{"formula": "La4Ni3FeO12", "sg": "#2", "xc": "r²SCAN+U", "DOS at the Fermi level [per eV per atom]": 0.12}
{"formula": "cubic perovskite CaPdH3", "xc": "r²SCAN", "DOS at the Fermi level [per eV per atom]": 0.12}
{"formula": "Ti5PdZn2", "sg": "#139", "xc": "r²SCAN", "DOS at the Fermi level [per eV per atom]": 0.91}
{"formula": "Nb3RuPt2", "sg": "Pmma", "xc": "r²SCAN", "DOS at the Fermi level [per eV per atom]": 0.74}
{"formula": "Sr6IrIn2", "sg": "P21/c", "xc": "r²SCAN", "DOS at the Fermi level [per eV per atom]": 0.54}
{"formula": "RhZn3Ga", "sg": "#198", "xc": "r²SCAN", "DOS at the Fermi level [per eV per atom]": 0.21}
{"formula": "MgNi3", "sg": "#166", "xc": "r²SCAN", "DOS at the Fermi level [per eV per atom]": 0.76}
{"formula": "CaIrIn3Ga", "sg": "Pmma", "xc": "r²SCAN", "DOS at the Fermi level [per eV per atom]": 0.19}
{"formula": "RuRh2", "sg": "I4/mmm", "xc": "r²SCAN", "DOS at the Fermi level [per eV per atom]": 0.93}
{"formula": "Sc6Ag5Sn", "sg": "#71", "xc": "r²SCAN", "DOS at the Fermi level [per eV per atom]": 0.71}
{"formula": "BiIn2SbTe4", "sg": "#10", "xc": "r²SCAN+rVV10", "DOS at the Fermi level [per eV per atom]": 0.035}
{"formula": "Ba3PdP", "sg": "#14", "xc": "r²SCAN+rVV10", "DOS at the Fermi level [per eV per atom]": 0.38}
{"formula": "Bi2SbTe3", "sg": "#164", "xc": "r²SCAN+rVV10", "DOS at the Fermi level [per eV per atom]": 0.019}
{"formula": "Sr5Cr5O14", "sg": "#166", "xc": "r²SCAN+U", "DOS at the Fermi level [per eV per atom]": 0.39}
{"formula": "Cu3GaSe4", "sg": "#121", "xc": "r²SCAN", "DOS at the Fermi level [per eV per atom]": 0.71}
{"formula": "LaAuZnGe2", "sg": "#119", "xc": "r²SCAN", "DOS at the Fermi level [per eV per atom]": 0.25}
{"formula": "Bi2Sn3Te6", "sg": "#160", "xc": "r²SCAN+rVV10", "DOS at the Fermi level [per eV per atom]": 0.10}
{"formula": "Sr2PdPt4Si3", "sg": "#115", "xc": "r²SCAN", "DOS at the Fermi level [per eV per atom]": 0.50}
{"formula": "π-Mg3FeAl9Si5", "xc": "r²SCAN", "DOS at the Fermi level [per eV per atom]": 0.21}
{"formula": "Nb12RuIn3", "sg": "Pmmm", "xc": "r²SCAN", "DOS at the Fermi level [per eV per atom]": 0.85}
{"formula": "LaMg11Rh", "sg": "#12", "xc": "r²SCAN", "DOS at the Fermi level [per eV per atom]": 0.53}
{"formula": "Y6Ge2SbTe3", "sg": "#12", "xc": "r²SCAN+rVV10", "DOS at the Fermi level [per eV per atom]": 0.20}
{"formula": "ZnInGa3", "sg": "#107", "xc": "r²SCAN", "DOS at the Fermi level [per eV per atom]": 0.31}
{"formula": "FeCoP6", "sg": "#12", "xc": "r²SCAN", "DOS at the Fermi level [per eV per atom]": 0.052}
{"formula": "Ti2MnCo3", "sg": "#65", "xc": "r²SCAN", "DOS at the Fermi level [per eV per atom]": 0.31}
{"formula": "RuRhGaSi", "sg": "#216", "xc": "r²SCAN", "DOS at the Fermi level [per eV per atom]": 0.28}
{"formula": "LaCeGe4", "sg": "#119", "xc": "r²SCAN", "DOS at the Fermi level [per eV per atom]": 0.44}
{"formula": "Pd2AgZn2", "sg": "#127", "xc": "r²SCAN", "DOS at the Fermi level [per eV per atom]": 0.26}
{"formula": "Co2Al3Si", "sg": "Fd-3m", "xc": "r²SCAN", "DOS at the Fermi level [per eV per atom]": 0.24}
{"formula": "Ta5V5Ga6", "sg": "Pm", "xc": "r²SCAN", "DOS at the Fermi level [per eV per atom]": 0.70}
{"formula": "Ta4V2Si3C3", "sg": "#15", "xc": "r²SCAN", "DOS at the Fermi level [per eV per atom]": 0.45}
{"formula": "Mg2AuIn8", "sg": "#123", "xc": "r²SCAN", "DOS at the Fermi level [per eV per atom]": 0.41}